formula & case & method & net spin within the atom's Voronoi cell [electrons] & net s-electron spin within the atom's projector augmented-wave sphere [electrons] & PAW-sphere p spin population of the atom [electrons] & d-projected spin magnetization within the atom's PAW sphere [electrons] \\
\hline
silicon (Si) & interstitial hafnium, charge +1, spin 3/2, about Td symmetry, nucleus: Si with 4 Si at 2.34 to 2.46 Å and 1 Hf at 2.80 Å, 2.8 Å from the atom with the most spin, mean of 6 alike & HSE06 & 0.151 & 0.001 & 0.037 & 0.004 \\